Task: estimate the r2SCAN-D4//PBE0-D3(BJ) result for the gas-phase reaction AsMe2(NMe2) → AsMe2 + NMe2 (remark: not checked against measurements).
Answer: bond dissociation energy at 298 K (as an enthalpy) 213.2 kJ/mol

Q: What does ωB97M(2)//PBE0-D3(BJ) give for the gas-phase reaction GeCl2(NMe3) → GeCl2 + NMe3 (remark: not checked against measurements)?
A: The bond dissociation energy at 298 K (as an enthalpy) is 115.1 kJ/mol.

Task: estimate the ωB97M(2)//PBE0-D3(BJ) result for the gas-phase reaction MgMe2 → MgMe + Me (remark: not checked against measurements).
Answer: bond dissociation energy at 298 K (as an enthalpy) 266.8 kJ/mol

Task: estimate the PBE0-D3(BJ) result for the gas-phase reaction TaCl4(NC4H8) → TaCl4 + NC4H8 (NC4H8: pyrrolidino) (remark: not checked against measurements).
Answer: bond dissociation energy at 298 K (as an enthalpy) 304.0 kJ/mol and ΔS_rxn at 298 K and 1 bar 195 J/(mol K)